Simulation summary

Q: What does r²SCAN give for BaO3Sn (P21/c, No. 14)?
A: The closest Sn–O contact distance is 1.99 Å and the closest Ba–O contact distance is 2.58 Å.

Q: What does r2SCAN+rVV10 give for VSe3 (P21/m)?
A: The shortest Se–Se bond length is 2.34 Å and the closest V–Se contact distance is 2.51 Å.

Task: estimate the r2SCAN+rVV10 result for CuAu2SnTe4 (I-42m).
Answer: closest Cu–Te contact distance 2.55 Å, closest Au–Te contact distance 2.70 Å and closest Sn–Te contact distance 2.81 Å

Q: What does r²SCAN give for AlMg7 (P-6m2, No. 187)?
A: The shortest Mg–Mg bond length is 3.09 Å and the closest Mg–Al contact distance is 3.10 Å.

Q: What does r²SCAN give for Co4Er5Si14 (P21/c, No. 14)?
A: The closest Co–Si contact distance is 2.26 Å, the shortest Si–Si bond length is 2.39 Å and the closest Er–Si contact distance is 2.87 Å.

Q: What does r2SCAN+rVV10 give for Te2Y (C2/m, No. 12)?
A: The shortest Te–Te bond length is 2.80 Å and the closest Y–Te contact distance is 3.14 Å.

Task: estimate the r2SCAN+rVV10 result for Cs2PbSSe2 (C2/m, No. 12).
Answer: closest Pb–Se contact distance 2.55 Å, closest Pb–S contact distance 2.59 Å and closest Cs–Se contact distance 3.43 Å

Q: What does r2SCAN+rVV10 give for C12H10Li2O6 (C2/c, No. 15)?
A: The closest H–O contact distance is 0.97 Å, the closest H–C contact distance is 1.08 Å, the closest C–O contact distance is 1.26 Å, the shortest C–C bond length is 1.37 Å and the closest Li–O contact distance is 1.89 Å.

Task: estimate the r²SCAN result for BaCu2Ga4Pd (R-3m, No. 166).
Answer: closest Cu–Ga contact distance 2.50 Å, closest Pd–Ga contact distance 2.64 Å and closest Ba–Ga contact distance 3.36 Å

Q: What does r²SCAN give for Ge2MgNi2Y (P-3m1, No. 164)?
A: The closest Ni–Ge contact distance is 2.39 Å, the closest Mg–Ni contact distance is 2.65 Å and the closest Y–Ge contact distance is 3.03 Å.

Task: estimate the r2SCAN+rVV10 result for Ag2CuBr3 (P3m1).
Answer: closest Cu–Br contact distance 2.41 Å and closest Ag–Br contact distance 2.61 Å

Q: What does r²SCAN give for MgZn2Ga5 (Immm)?
A: The closest Zn–Ga contact distance is 2.48 Å and the closest Mg–Zn contact distance is 3.00 Å.

Task: estimate the r²SCAN result for Nb2O8PmY (I-4, No. 82).
Answer: closest Nb–O contact distance 1.87 Å, closest Y–O contact distance 2.36 Å and closest Pm–O contact distance 2.41 Å

Task: estimate the r²SCAN result for Ga2Ge2La (P-3m1, No. 164).
Answer: closest Ga–Ge contact distance 2.54 Å and closest La–Ge contact distance 3.16 Å

Task: estimate the r²SCAN result for FeIr2 (P-3m1, No. 164).
Answer: closest Fe–Ir contact distance 2.60 Å

Task: estimate the r²SCAN result for Fe6IrPt5 (Immm).
Answer: closest Fe–Ir contact distance 2.63 Å and closest Fe–Pt contact distance 2.64 Å